Simulation summary

According to r²SCAN+rVV10 shifted to the HSE06 gap, C<sub>40</sub>H<sub>24</sub>N<sub>6</sub>O<sub>8</sub>Zn<sub>2</sub> (space group P-1) has a long-wavelength refractive index of 1.89, an optical dielectric constant of 3.57, an index of refraction n for 589 nm light of 1.97, a birefringence Δn at long wavelengths of 0.456, a birefringence at 589 nm of 0.537 and a V<sub>d</sub> of 14.

At the r2SCAN level, Ti<sub>6</sub>FeSi<sub>2</sub> (space group P-62m) shows an elastic constant C<sub>11</sub> of 264 GPa, an elastic constant C<sub>12</sub> of 88.9 GPa, an elastic constant C<sub>13</sub> of 101 GPa, an elastic constant C<sub>33</sub> of 208 GPa and an elastic constant C<sub>44</sub> of 102 GPa.